Q: What does DFT-PBEsol give for the (110) facet of TaAs (I4₁md, no. 109) (film 3.6 angstroms in thickness)?
A: The E_surf is 2.01 J/m².

Task: estimate the DFT-PBE result for the (110) surface of B2 RuTi (Pm-3m) (8.7 Å film).
Answer: E_surf 2.54 J/m²

Task: estimate the MACE-MPA-0 (machine-learned potential) result for the (110) facet of zinc-blende CdS (film 10.5 angstroms in thickness).
Answer: E_surf 0.33 J/m²

Task: estimate the AM05 result for the (010) facet of NbMo (Cmmm, no. 65) (film 11.5 angstroms in thickness) (remark: doubtful: it includes the strain energy of another functional's geometry).
Answer: E_surf 2.84 J/m²

Q: What does DFT-PBE give for the (0001) facet of hexagonal La₂O₃ (P3̄m1, no. 164) (film 6.0 angstroms in thickness) (remark: doubtful: it includes the strain energy of another functional's geometry)?
A: The E_surf is 0.59 J/m².

Task: estimate the DFT-PBEsol result for the (100) surface of rutile GeO2 (P42/mnm) (4.4 Å film).
Answer: E_surf 1.02 J/m²

Task: estimate the PBE+D3(BJ) result for the (112̄0) facet of Mg₃ZnSe₄ (R3̄m, no. 166) (film 9.6 angstroms in thickness) (remark: doubtful: it includes the strain energy of another functional's geometry).
Answer: E_surf 1.12 J/m²

Q: What does MEAM (force field) give for the (001) facet of Co₅Ni (P2/m, no. 10) (film 12.0 angstroms in thickness)?
A: The E_surf is 1.78 J/m².

Q: What does PET-OMAD-S (machine-learned potential) give for the (010) facet of Ge₂N₂O (Cmc2₁, no. 36) (film 8.8 angstroms in thickness)?
A: The E_surf is 1.57 J/m².

Q: What does DFT-PBE give for the (112̄0) facet of AuInSn (R3̄m, no. 166) (film 7.0 angstroms in thickness) (remark: doubtful: it includes the strain energy of another functional's geometry)?
A: The E_surf is 0.49 J/m².

Task: estimate the DFT-PBE result for the (101̄0) facet of quartz (SiO₂) (P3₁21, no. 152) (film 15.9 angstroms in thickness).
Answer: E_surf 2.35 J/m²
Measurements on the (10-10) surface of SiO2 (P3121) find a surface energy of 1.03 J/m² (quartz, single crystal, (10-10) face, fracture surface energy, may include dissipation, double cantilever beam cleavage).

Task: estimate the DFT-PBE result for the (100) facet of Sc₂InN₃ (C2/m, no. 12) (film 4.8 angstroms in thickness) (remark: doubtful: it includes the strain energy of another functional's geometry).
Answer: E_surf 2.05 J/m²

Task: estimate the DFT (LDA) result for the (112̄0) facet of CuPt-ordered GaInAs₂ (film 4.2 angstroms in thickness) (remark: doubtful: it includes the strain energy of another functional's geometry).
Answer: E_surf 0.56 J/m²

Task: estimate the DFT-PBE result for the (001) surface of beta-FeB (Pnma) (6.0 Å film).
Answer: E_surf 2.70 J/m²

Q: What does DFT-r2SCAN give for the (101) facet of defect stannite ZnGa₂S₄ (film 9.3 angstroms in thickness)?
A: The E_surf is 0.63 J/m².

Task: estimate the r2SCAN+D3(BJ) result for the (100) facet of SnSi₄CGe₄ (Imm2, no. 44) (film 3.8 angstroms in thickness) (remark: doubtful: it includes the strain energy of another functional's geometry).
Answer: E_surf 1.02 J/m²

Task: estimate the DFT-PBE result for the (001) surface of rock-salt ZrN (Fm-3m) (9.2 Å film).
Answer: E_surf 1.44 J/m²

Task: estimate the DFT-PBEsol result for the (110) facet of YScN₂ (P4/mmm, no. 123) (film 21.3 angstroms in thickness) (remark: doubtful: it includes the strain energy of another functional's geometry).
Answer: E_surf 1.07 J/m²

Task: estimate the DFT-PBE result for the (100) surface of MoP2 (C2/m) (11.1 Å film) (remark: doubtful: it includes the strain energy of another functional's geometry).
Answer: E_surf 1.46 J/m²

Task: estimate the DFT-PBE result for the (11-20) surface of MgSiN2 (R3m) (7.7 Å film).
Answer: E_surf 0.96 J/m²

Task: estimate the PET-OMat-S (machine-learned potential) result for the (001) facet of Nb₄N₅ (I4/m, no. 87) (film 6.4 angstroms in thickness).
Answer: E_surf 1.04 J/m²

Q: What does PBE+D3 give for the (112̄0) facet of Ag₂LiCl₂Br (P3m1, no. 156) (film 5.8 angstroms in thickness) (remark: doubtful: it includes the strain energy of another functional's geometry)?
A: The E_surf is 0.51 J/m².

Q: What does MACE-MPA-0+D3(BJ) (machine-learned potential) give for the (100) facet of t-ZrO₂ (film 9.1 angstroms in thickness)?
A: The E_surf is 1.64 J/m².
Experimentally, ZrO2 (tetragonal, P42/nmc) has a mean surface energy of 0.9 J/m² (powder, nanostructure, surface enthalpy, nanocrystalline, area from XRD crystallite size, oxide melt solution calorimetry).

Task: estimate the SevenNet-l3i5 (machine-learned potential) result for the (001) surface of Na4IrO4 (I4/m) (4.7 Å film).
Answer: E_surf 0.45 J/m²